Simulation summary

BaNi5P3 [Cmcm]
functional: r2SCAN
worst-axis resistivity scaling figure of merit ρ_0 × λ: 31.2 ×10⁻¹⁶ Ω m²